Computed values

| formula | space group | functional | frequency of the lowest Γ-point optical mode (negative values denote imaginary frequencies) [1/cm] |
|---|---|---|---|
| YNb2Ru3 | P4/mmm | PET-OMAD-S (machine-learned potential) | 72.69 |
| HfZrBiSb | P-3m1 | PET-OMAD-S (machine-learned potential) | 67.00 |
| YHfPt4Ga2 | P-6m2 | PET-OMat-S (machine-learned potential) | 56.56 |
| TiNb3Ga2 | Cmmm | PET-OMAD-S (machine-learned potential) | 119.5 |
| Li4BaAs2 | R-3m | DFT-PBEsol | 77.19 |
| ordered Hf2Ge0.5Si0.5 | I422 | PET-OMat-S (machine-learned potential) | 96.33 |
| AgAuAl2O4 | P-6m2 | SevenNet-l3i5 (machine-learned potential) | 52.74 |
| NbAu2 | I4/mmm | rVV10+SOC | 76.01 |
| Sc2CuGe2 | C2/m | DFT-PBEsol | 87.04 |
| VPd3 | Pm-3m | MEAM (force field) | 143.4 |
| Cs2SrSn2Se4 | C2/m | PET-MAD-S 1.6 (machine-learned potential) | 25.68 |
| Zr3Fe2Au | P4/mmm | DFT-PBEsol | 47.94 |